First-principles data

crystal & symmetry & system & method & remark & work function [eV] \\
\hline
Ca4In2O & I41/amd & (001) slab, film 13.7 angstroms in thickness & LDA & - & 3.38 \\
Ge2Te3 & R-3m & (11-20) slab, film 4.1 angstroms in thickness & mBEEF & - & 5.37 \\
Nb8W & I4/mmm & (110) slab, film 6.9 angstroms in thickness & GAM & - & 4.44 \\
Mg2Pd2Ga3 & C2/m & (001) slab, film 18.6 angstroms in thickness & MS-PBEl & - & 4.06 \\
PdAuSn & I4mm & (110) slab, film 10.0 angstroms in thickness & r2SCAN & - & 4.63 \\
Hf2Te3 & R-3 & (10-10) slab, film 7.9 angstroms in thickness & PBEsol & - & 4.45 \\
Zr5Ti4Ir4 & I4/m & (101) slab, film 4.0 angstroms in thickness & MS1 & - & 3.09 \\
Ca2Bi3 & C2/m & (100) slab, film 12.0 angstroms in thickness & r2SCAN & - & 4.25 \\
CrAl4 & I4/m & (100) slab, film 9.7 angstroms in thickness & PBEsol & - & 4.54 \\
Rh3Ni & Pm-3m & (111) surface, 10.7 Å film & v2-sregTM & doubtful & 5.13 \\
La2Al2Se & R-3m & (10-11) slab, film 14.9 angstroms in thickness & optB88-vdW & - & 2.37 \\
Sc2Ru3Al & Cmmm & (010) slab, film 13.1 angstroms in thickness & r2SCAN+SOC & - & 4.21 \\
ZrV3C4 & R-3m & (11-20) slab, film 4.5 angstroms in thickness & LDA & - & 4.09 \\
NbPt2 & - & thin film exposing the (110) face, roughly 10 Å in thickness, outermost Nb sites occupied by Hf & PBEsol & - & 4.56 \\
Ti3Nb2Ru5 & P4/mmm & (101) slab, film 12.0 angstroms in thickness & r2SCAN+SOC & - & 3.65 \\
La3In2Ga2 & C2/m & (001) surface, 7.8 Å film & optPBE-vdW & - & 3.34 \\
CaMnSb2 & P4/nmm & (100) slab, film 6.4 angstroms in thickness & HSE06 & not the ground state; doubtful & 3.99 \\
MgIr2Zn6 & - & thin film exposing the (11-20) face, film thickness ca. 7 Å, Miller–Bravais indices {10-10} in the hexagonal parent, Cd substitution at the outermost Zn positions & PBEsol & - & 4.19 \\
SrIn5 & P6/mmm & (10-10) slab, film 9.0 angstroms in thickness & TM & - & 3.82 \\
FeNiSe4 & C2/m & two-dimensional crystal, 1L & r2SCAN & - & 5.26 \\
ZrRhCuIn & - & (110) film, about 9 Å thick, with Au for the outermost Cu & r2SCAN & - & 4.13 \\
Rh5Zn4Si & P4/mmm & (101) slab, film 11.6 angstroms in thickness & HSE06 & - & 3.95 \\
HfCu2Si2 & I4/mmm & (100) surface, 3.7 Å film & LDA & - & 4.37 \\
Nb2WMo6 & C2/m & (100) surface, 12.1 Å film & r2SCAN+SOC & - & 3.91 \\